First-principles data

## bare Ru(0001) surface, reaction RuO4 → RuO3* + O* at a full inhibitor layer of bis(dimethylamino)dimethylsilane (bound by SiMe2(NMe2)2 → SiC6H17N2* + ½ H2; 1.9 per nm²), 1.57 nm² of surface per supercell
rev-vdW-DF2//r2SCAN+rVV10 results
remark: not checked against measurements; from a constrained structure, not a true saddle; the inhibitors move aside, over an unknown barrier
energy of the transition state with respect to the separated reactants: -3.61 eV
E<sub>TS</sub>(inhibited) − E<sub>TS</sub>(uninhibited), each at its best site: 0.93 eV

## amorphous Al<sub>2</sub>O<sub>3</sub> with 7.2 OH/nm², reaction O-H* + AlMe2(OiPr) → O-AlMe(OiPr)* + CH4 (AlMe2(OiPr) = isopropoxodimethylaluminium) at a full inhibitor layer of acetylacetone (enol) (bound by Hacac + OH* → C5H7O2* + H2O; 3.6 per nm²), 1.11 nm² of surface per supercell
rev-vdW-DF2//r2SCAN+rVV10 results
remark: not checked against measurements; one patch of a glass that a learned potential made; the slab has a lower form
energy of the transition state with respect to the separated reactants: 0.13 eV
transition-state energy relative to the adsorbed state: 1.56 eV
E<sub>TS</sub>(inhibited) − E<sub>TS</sub>(uninhibited), each at its best site: 1.73 eV
adsorbed-product state energy with respect to the isolated reactants: -1.68 eV
reaction energy to the fully separated products, referenced to the separated reactants: -1.67 eV

## a-Si<sub>3</sub>N<sub>4</sub> with 4.3 NH<sub>2</sub>/nm² and 4.3 NH/nm², reaction RuO4 → RuO4* (in which the surface's Si-N bond parts) at a full inhibitor layer of butyltrihydroxysilane (bound by Si(nBu)(OH)3 + NH2* → SiC4H11O3* + NH3; 3.4 per nm²), 1.16 nm² of surface per supercell
r2SCAN+rVV10 results
remark: not checked against measurements; a structure isn't fully relaxed; from a constrained structure, not a true saddle; its edge-sharing tetrahedra may be unusually reactive; its electronic state is in doubt; one patch of a glass that a learned potential made; the slab has a lower form
energy of the transition state with respect to the separated reactants: 2.49 eV
transition-state energy relative to the adsorbed state: 2.93 eV
E<sub>TS</sub>(inhibited) − E<sub>TS</sub>(uninhibited), each at its best site: 2.09 eV

## amorphous HfO<sub>2</sub> with 6.7 OH/nm², reaction O-H* + HfCpCl3 → O-Hf(C5H5)Cl2* + HCl (HfCpCl3 = trichloro(cyclopentadienyl)hafnium) at a full inhibitor layer of bis(dimethylamino)dimethylsilane (bound by SiMe2(NMe2)2 + H* → SiC4H12N* + C2H7N; 1.7 per nm²), 1.19 nm² of surface per supercell
r2SCAN+rVV10 results
remark: not checked against measurements; from a constrained structure, not a true saddle; one patch of a glass that a learned potential made
energy of the transition state with respect to the separated reactants: -0.38 eV
transition-state energy relative to the adsorbed state: 0.18 eV
E<sub>TS</sub>(inhibited) − E<sub>TS</sub>(uninhibited), each at its best site: 0.83 eV

## methylated a-SiO<sub>2</sub> (SiOCH model) with 2.8 Si-CH<sub>3</sub> and 1.4 OH per nm², reaction O-H* + Ru(EtCp)2 → O-Ru(EtCp)* + EtCpH (Ru(EtCp)2 = bis(ethylcyclopentadienyl)ruthenium) at a full inhibitor layer of octylphosphonic acid (bound by OctPO3H2 + OH* → PC8H18O3* + H2O; 0.7 per nm²), 1.45 nm² of surface per supercell
optB88-vdW//r2SCAN+rVV10 results
remark: not checked against measurements; one patch of a glass that a learned potential made; the slab may have a lower form
energy of the transition state with respect to the separated reactants: 1.13 eV
transition-state energy relative to the adsorbed state: 2.33 eV
E<sub>TS</sub>(inhibited) − E<sub>TS</sub>(uninhibited), each at its best site: 0.32 eV
adsorbed-product state energy with respect to the isolated reactants: 0.39 eV
reaction energy to the fully separated products, referenced to the separated reactants: 1.95 eV

## bare Cu(110) surface, reaction [C4H9S]* + Hf(NMe2)4 → NMe2* + [C4H9S]Hf(NMe2)3 (Hf(NMe2)4 = tetrakis(dimethylamido)hafnium) at a full inhibitor layer of butanethiol (bound by BuSH → C4H9S* + ½ H2; 5.6 per nm²), 1.08 nm² of surface per supercell
optB88-vdW//r2SCAN+rVV10 results
remark: not checked against measurements; a structure isn't fully relaxed; a surface atom is drawn up, over an unknown barrier; an inhibitor lifts off the surface, over an unknown barrier; includes a rearrangement of the surface; the top may be a constrained point on the way into the layer
energy of the transition state with respect to the separated reactants: 1.53 eV

## bare W(110) surface, reaction Ru(cymene)(chd) → RuC16H20* + H* + H* (in which further bonds part too; Ru(cymene)(chd) = (1,3-cyclohexadiene)(p-cymene)ruthenium), 1.13 nm² of surface per supercell
RPBE//r2SCAN+rVV10 results
remark: r2SCAN+rVV10 missed its lab check on barriers; from a constrained structure, not a true saddle
energy of the transition state with respect to the separated reactants: -0.09 eV

## clean (100)-oriented TiN surface, reaction [C2H3O2]* + Ru(PhEt)(Et-chd) → [C2H3O2]Ru(PhEt)* + Et-chd (Ru(PhEt)(Et-chd) = (1-ethyl-1,4-cyclohexadiene)(ethylbenzene)ruthenium) at a full inhibitor layer of acetic acid (bound by AcOH → C2H3O2* + ½ H2; 5.6 per nm²), 1.78 nm² of surface per supercell
r2SCAN+rVV10 results
remark: not checked against measurements; from a constrained structure, not a true saddle
energy of the transition state with respect to the separated reactants: 4.60 eV